We ran r2SCAN+U on K2AgPu3O12 in R-3m and found that its shortest Pu–O bond length is 1.78 Å, its shortest K–O bond length is 2.68 Å and its shortest Ag–O bond length is 2.86 Å. We ran r2SCAN on Hf2CBi in P6_3/mmc and found that its C_abs/V of a small sphere in water (400–700 nm) is 19 μm²/μm³ and its C_abs/V of a small sphere in water (700–1350 nm) is 5.2 μm²/μm³. We ran r2SCAN on Li7TaO6 in R3 and found that its B0 is 103 GPa. When YAuSb in P6_3/mmc is calculated with r2SCAN, the D(EF) is 0.039 per eV per atom. We ran r2SCAN+rVV10 on Ra3PbS4 in Pmmm and found that its electron effective mass along the b axis is 0.11 mₑ, its electron effective mass along [100] is 2.1 mₑ and its electron effective mass along c is 27 mₑ. We ran r2SCAN on NaMg3AlMo5O20 in P-1 and found that its mean atoms-in-molecules (AIM) basin volume for Na is 9.4 Å³, its mean atoms-in-molecules (AIM) basin volume for Mg is 4.7 Å³, its mean atoms-in-molecules (AIM) basin volume for Al is 3.3 Å³, its mean atoms-in-molecules (AIM) basin volume for Mo is 10.9 Å³ and its mean atoms-in-molecules (AIM) basin volume for O is 16.4 Å³. We ran r2SCAN+U on Mg30NiCoO32 in P4/mmm and found that its mean Bader effective charge QB of Mg is 1.74 e, its mean Bader effective charge QB of Ni is 1.25 e, its mean Bader effective charge QB of Co is 1.32 e and its mean Bader effective charge QB of O is -1.72 e. When CsRbZrCl6 in P-31c is calculated with r2SCAN+rVV10 shifted to the HSE06 gap, the long-wavelength refractive index is 1.67, the ε_inf is 2.77, the n(589 nm) is 1.70, the Δn(λ → ∞) is 0.012, the 589 nm birefringence is 0.011 and the reciprocal dispersive power is 29. We ran r2SCAN on YBiWO6 in P-31c and found that its W 5d PDOS per atom integrated over occupied states is 3.0, its VBM-referenced center of mass of the occupied W 5d partial DOS is -5.12 eV, its O 2p PDOS per atom integrated over occupied states is 4.9 and its VBM-referenced center of mass of the occupied O 2p partial DOS is -3.18 eV. When BaMg5In7 in Imm2 is calculated with r2SCAN, the C_abs/V of a small sphere in water (400–700 nm) is 8.9 μm²/μm³ and the C_abs/V of a small sphere in water (700–1350 nm) is 2.8 μm²/μm³. We ran r2SCAN on Ti6Sn2N in Fm-3m and found that its shear modulus of elasticity is 38.8 GPa, its Young's modulus is 106 GPa, its Poisson's ratio ν is 0.37, its density ρ is 6.18 g/cm3, its modulus of hydrostatic compression is 138 GPa and its AU is 10. We ran r2SCAN+U on Hg3NpSe2Cl6 in C2/m and found that its E_above_hull is 45 meV atom⁻¹ and its density ρ is 5.65 g/cm3. When Sc2Mn3Ru in P6_3/mmc is calculated with r2SCAN, the heat of formation is -0.27 eV per atom. We ran r2SCAN on KGaH2 in Pnma and found that its Vzz at the K nucleus is 1.16 ×10²¹ V/m², its ηQ(K) is 0.03, its K NQCC (absolute value) is 1.69 MHz, its highest NQR transition frequency for K is 0.845 MHz, its Vzz at the Ga nucleus is 5.98 ×10²¹ V/m² and its ηQ(Ga) is 0.54. When ScRhAl5 in P4/mmm is calculated with r2SCAN (remark: metallic, and in good metals electrons carry most of the heat), the bulk/shear modulus ratio is 1.51, the longitudinal wave velocity is 7.21 km s⁻¹, the transverse acoustic velocity is 4.28 km s⁻¹, the mean sound velocity vm is 4.74 km s⁻¹, the Debye temperature θD is 550 K and the minimal lattice thermal conductivity (k_min) is 1.3 W m-1 K-1. We ran r2SCAN on CoNi2Pt in I-4m2 and found that its theoretical band-gap energy (incl. SOC) is 0.00 eV. We ran HSE06 on CsSiH5 in Imma and found that its theoretical smallest direct band-gap energy Eg,dir is 3.35 eV and its theoretical band-gap energy (incl. SOC) is 3.12 eV. When Cs3Re3S4I4 in Fm-3m is calculated with r2SCAN+rVV10, the band gap pressure coefficient is -152 meV/GPa, the theoretical hydrostatic deformation potential of the gap (dE_g/dlnV) is 1.90 eV and the modulus of hydrostatic compression is 12.5 GPa. We ran r2SCAN on Sc2NiPt9 in P4/mmm and found that its Sc 3d PDOS per atom integrated over occupied states is 1.9, its EF-referenced center of mass of the occupied Sc 3d partial DOS is -3.18 eV, its Ni 3d PDOS per atom integrated over occupied states is 8.6, its EF-referenced center of mass of the occupied Ni 3d partial DOS is -2.49 eV, its Pt 5d PDOS per atom integrated over occupied states is 9.0 and its EF-referenced center of mass of the occupied Pt 5d partial DOS is -3.45 eV. We ran r2SCAN on IrNb3S6 in P6_322 and found that its unscreened free-carrier plasma energy ħω_p is 1.61 eV, its smallest principal Drude plasma energy ħω_p is 1.45 eV, its lowest bulk plasmon energy is 22.26 eV, its solar absorptance αs (opaque) is 59 %, its visible transmittance T_vis at a film thickness of 10 nm is 33 % and its width of the hyperbolic frequency range is 0.00 eV. When La3Zn4Al2 in C2/m is calculated with r2SCAN, the V/N is 23.6 A^3/atom. When ThAgSn in P6_3/mmc is calculated with r2SCAN, the mean atoms-in-molecules (AIM) basin volume for Th is 25.5 Å³, the mean atoms-in-molecules (AIM) basin volume for Ag is 22.4 Å³ and the mean atoms-in-molecules (AIM) basin volume for Sn is 28.3 Å³. We ran r2SCAN on CaPdAg in Imma and found that its plasma frequency ωp is 4.83 eV, its rms Fermi velocity ⟨v_F²⟩^(1/2) is 7.69 ×10⁵ m/s, its ρ0λ product is 16.8 ×10⁻¹⁶ Ω m², its minimum plasma frequency is 4.48 eV, its Drude plasma energy (maximum over directions) is 5.19 eV and its best-axis ρλ is 15.3 ×10⁻¹⁶ Ω m². When HfSbSe4 in C2/m is calculated with r2SCAN+rVV10, the Hf 5d PDOS per atom integrated over occupied states is 2.6, the Sb 5s PDOS per atom integrated over occupied states is 1.7, the EF-referenced center of mass of the occupied Sb 5s partial DOS is -9.16 eV, the Sb 5p PDOS per atom integrated over occupied states is 2.5, the Se 4p PDOS per atom integrated over occupied states is 4.5 and the EF-referenced center of mass of the occupied Se 4p partial DOS is -2.56 eV.